Simulation summary

With PBEsol on HSE06 geometries, we obtain for Be on B's site next to a vacancy of N in h-BN (P63/mmc) (at the measured lattice, charge +1, spin 1/2, about Cs symmetry, nucleus: N with 3 B at 1.38 to 1.48 Å, 1.38 Å from the atom with the most spin, mean of 2 alike, the lower in isotropic coupling's size of 2 such) (remark: this charge is never the stable one) an isotropic hyperfine parameter A_iso of ¹⁴N of 3.66 MHz, a ¹⁴N anisotropic hyperfine constant b (A∥ = a + 2b) of 1.70 MHz, a ¹⁴N nuclear quadrupole coupling constant of 0.54 MHz and a net unpaired spin inside the atomic Voronoi polyhedron of 0.016 electrons.
With HSE06, we obtain for a Li interstitial next to Cd incorporated on the Ga sublattice in wurtzite GaN (charge +1, spin 1/2, about Cs symmetry, nucleus: N with 4 Ga at 1.94 to 1.95 Å, 2.98 Å from the atom with the most spin, mean of 2 alike) an isotropic hyperfine parameter A_iso of ¹⁴N of 2.75 MHz, a ¹⁴N anisotropic hyperfine constant b (A∥ = a + 2b) of 3.55 MHz, a ¹⁴N nuclear quadrupole coupling constant of 0.42 MHz, a ηQ of 0.11, a net unpaired spin inside the atomic Voronoi polyhedron of 0.064 electrons and a site-projected net spin of s character (PAW sphere) of 0.002 electrons.
With r2SCAN on HSE06 geometries, we obtain for a N self-interstitial next to Si incorporated on the Al sublattice in wurtzite AlN (charge +1, spin 1/2, about Cs symmetry, nucleus: N with 1 N at 1.35 Å and 3 Al at 1.88 to 1.96 Å, 1.35 Å from the atom with the most spin) (remark: in a test radical the isotropic part was over 25% off the all-electron value) an isotropic hyperfine parameter A_iso of ¹⁴N of 17.4 MHz and a ¹⁴N anisotropic hyperfine constant b (A∥ = a + 2b) of 18.1 MHz.
With PBEsol on HSE06 geometries, we obtain for Hg incorporated on the Si sublattice in β-Si3N4 (charge -1, spin 1/2, about Cs symmetry, nucleus: N with 2 Si at 1.65 to 1.66 Å and 1 Hg at 2.07 Å, 3.39 Å from the atom with the most spin, mean of 2 alike) an isotropic hyperfine parameter A_iso of ¹⁴N of 1.90 MHz, a ¹⁴N anisotropic hyperfine constant b (A∥ = a + 2b) of 4.10 MHz, a ¹⁴N nuclear quadrupole coupling constant of -1.31 MHz and a net unpaired spin inside the atomic Voronoi polyhedron of 0.079 electrons.